DFT results

orthorhombic ScCuGa2 (space group Cmcm), point defect Ag_Cu, 1/8 substitution | r²SCAN | D(E) averaged from about 0.4 eV below to about 0.4 eV above EF: 0.372 states/eV per atom
TiAl5 (space group Cmmm), neutral H interstitial, 36-atom cell | LDA | D(E) averaged from about 0.4 eV below to about 0.4 eV above EF: 0.562 states/eV per atom
cubic YGa3 (space group Pm-3m) | r²SCAN (remark: doubtful) | D(E) averaged from about 0.4 eV below to about 0.4 eV above EF: 0.330 states/eV per atom
tetragonal Pd12CuIn3 (space group P4/mmm), point defect Hg_In (site 1 of 2), 1/6 substitution | vdW-DF-cx | D(E) averaged from about 0.4 eV below to about 0.4 eV above EF: 0.832 states/eV per atom
Ni7AgB4 (space group Immm), close pair | GGA-PBEsol | D(E) averaged from about 0.4 eV below to about 0.4 eV above EF: 0.585 states/eV per atom | energy change ΔE on forming the pair from isolated defects: -0.062 eV
La3RhPt2Sn3 (space group P31m), neutral Pt interstitial, 27-atom cell | r²SCAN | D(E) averaged from about 0.4 eV below to about 0.4 eV above EF: 0.392 states/eV per atom
NbNiAs (space group Pnma) | r2SCAN+rVV10 | D(E) averaged from about 0.4 eV below to about 0.4 eV above EF: 0.364 states/eV per atom
orthorhombic NbPtSi (space group Pnma), point defect Hf_Nb, 1/8 substitution | WC | D(E) averaged from about 0.4 eV below to about 0.4 eV above EF: 0.553 states/eV per atom
rhombohedral Co3Cu4 (space group R-3m), point defect Ni_Co (site 2 of 2), 16.7% Ni substitution | r2SCAN+rVV10 | D(E) averaged from about 0.4 eV below to about 0.4 eV above EF: 0.598 states/eV per atom | spin polarization near EF: -50.61 % | total spin moment ms of the cell: 9.335 μ_B | largest local magnetic moment (spin contribution): 1.915 μ_B
tetragonal Al (space group I4/mmm) | TPSS (remark: doubtful) | D(E) averaged from about 0.4 eV below to about 0.4 eV above EF: 0.372 states/eV per atom
tetragonal BaCaLa (space group P4/nmm), neutral point defect Ca_La, 24 atoms per supercell | HSE06 | D(E) averaged from about 0.4 eV below to about 0.4 eV above EF: 1.196 states/eV per atom
orthorhombic ScZnSn (space group Pnma), neutral point defect Zn_Sn, 24 atoms per supercell | HSEsol | D(E) averaged from about 0.4 eV below to about 0.4 eV above EF: 0.422 states/eV per atom
L12 AuCu3 (space group Pm-3m), Rh substituting for Cu, 8.33% Rh | GGA-PBEsol | D(E) averaged from about 0.4 eV below to about 0.4 eV above EF: 0.352 states/eV per atom
tetragonal Ti2In5 (space group P4/mbm), vanadium substitutional on Ti, 1/8 substitution | r2SCAN+rVV10 | D(E) averaged from about 0.4 eV below to about 0.4 eV above EF: 0.595 states/eV per atom
PtNiRu2 (space group P4mm) | r2SCAN-L (remark: doubtful) | D(E) averaged from about 0.4 eV below to about 0.4 eV above EF: 1.181 states/eV per atom
rhombohedral Ti3Hf2C2N3 (space group R-3m), neutral point defect V_C, 40 atoms per supercell | r²SCAN | D(E) averaged from about 0.4 eV below to about 0.4 eV above EF: 0.331 states/eV per atom